Relaxed structures from a DFT study of the gas-phase protolysis MoO2(acac)2 + CH3OH → MoO2(CH3O)(acac) + Hacac; Hacac: acetylacetone (enol), acac: acetylacetonate

They can include metastable forms and fragments. Learned potentials proposed many of the starting structures.

A free molecule (6 C, 10 H, 1 Mo and 5 O atoms, singlet), relaxed in ωB97X-D3(BJ):
22
pbc="F F F"
Mo 1.898 -0.24 -0.38
C -2.461 -0.017 -1.046
H -3.353 0.36 -0.529
H -2.56 -1.101 -1.21
H -2.378 0.458 -2.036
C -1.199 0.247 -0.273
O -0.124 -0.181 -0.838
C -1.225 0.904 0.951
H -2.178 1.234 1.362
C -0.038 1.167 1.665
C -0.074 1.892 2.982
H -1.095 2.16 3.283
H 0.542 2.8 2.903
H 0.386 1.252 3.751
O 1.112 0.827 1.257
C 1.425 -2.293 -2.39
H 0.324 -2.252 -2.323
H 1.709 -2.556 -3.421
H 1.798 -3.071 -1.699
O 1.987 -1.039 -2.07
O 2.426 -1.486 0.607
O 3.077 0.933 -0.547

The reactants' complex (11 C, 18 H, 1 Mo and 7 O atoms, singlet), relaxed in ωB97X-D3(BJ):
37
pbc="F F F"
Mo -1.537 0.343 1.215
C 0.61 -1.367 -2.43
H 0.145 -0.719 -3.188
H 0.751 -2.378 -2.832
H 1.591 -0.925 -2.192
C -0.233 -1.351 -1.182
O -0.523 -0.216 -0.714
C -0.659 -2.567 -0.593
H -0.36 -3.502 -1.065
C -1.501 -2.631 0.509
C -1.991 -3.953 1.031
H -1.669 -4.061 2.078
H -3.092 -3.954 1.026
H -1.618 -4.799 0.439
O -1.947 -1.616 1.168
C 2.709 -0.965 2.028
H 2.63 -1.182 3.105
H 2.59 -1.92 1.494
H 3.697 -0.538 1.814
C 1.58 -0.046 1.637
O 0.415 -0.498 1.795
C 1.863 1.249 1.139
H 2.905 1.553 1.037
C 0.879 2.179 0.835
C 1.227 3.557 0.357
H 0.617 4.297 0.895
H 0.965 3.606 -0.712
H 2.294 3.781 0.484
O -0.393 1.954 0.912
O -2.836 0.899 0.321
O -1.965 0.6 2.806
C -1.428 2.786 -2.282
H -2.263 2.135 -2.597
H -1.651 3.156 -1.265
H -1.378 3.645 -2.969
O -0.178 2.115 -2.34
H -0.246 1.336 -1.764
